First-principles data

## Ba₄Sb₆O₁₉ (I23), La dopant on a Ba site
r2SCAN with HSE06 band edges results
remark: further charges may be stable
transition level ε(+1/0) measured from the VBM: 2.73 eV
transition level ε(+1/0) measured down from the CBM: 0.05 eV

## Sr₀.₇Sc₀.₃O₁.₁₅ on a 4H-SiC substrate
r2SCAN with hybrid band edges results
remark: a learned potential made the glass; this method failed a lab check: barrier for electrons
electron injection barrier: -0.008 eV

## silicon (C2/m)
r²SCAN results
polaron mass for electrons: 0.29 m0

## Sc₄CoAu (C2/c)
r²SCAN results
gold electric field gradient (Vzz): -20.4 ×10²¹ V/m²
η of the EFG at Au: 0.30

## lutetium tritelluride (Cmcm)
r2SCAN+rVV10 results
light transmittance τv of a 10 nm layer: 57 %

## Zr₂Rh₅Pt (Pbam)
r²SCAN results
platinum electric field gradient (Vzz): -9.45 ×10²¹ V/m²
η of the EFG at Pt: 0.12

## Im-3 CoSb3(110) on Fm-3m PbSe(110)
r2SCAN+rVV10 results
work of separation: 0.60 J/m^2

## CsAuPuTe₃ (P2₁/m)
r2SCAN+rVV10 results
mean Bader atomic volume of cesium: 37.8 Å3
mean Bader atomic volume of gold: 26.3 Å3
mean Bader atomic volume of plutonium: 21.6 Å3
mean Bader atomic volume of tellurium: 41.5 Å3

## CuHgMn₂O₆ (C2/m)
r2SCAN+U results
size of the Hg NMR quadrupolar coupling CQ: 527 MHz
highest Hg NQR frequency: 265 MHz
η of the EFG at Mn: 0.70

## Mg8AuGa2 (C2/m), 197Au Mössbauer spectrum
r²SCAN results
quadrupole splitting ΔEQ of Au: -0.92 mm/s
gold electric field gradient (Vzz): -8.63 ×10²¹ V/m²
η of the EFG at Au: 0.03

## MnRh₃ (Pm3̄m)
r2SCAN + spin-orbit coupling results
magneto-crystalline anisotropy energy density K_MCA: 0.16 MJ/m³
magnetocrystalline anisotropy (MCA): 0.055 meV per magnetic atom

## SnV₄S₈ (F4̄3m)
r²SCAN results
remark: With all its spins parallel, the crystal lies 45 meV per spin above this order in r2SCAN, which is far more than in the model. So its spins don't follow the model, and none of these values can be relied on
θCW: 307 K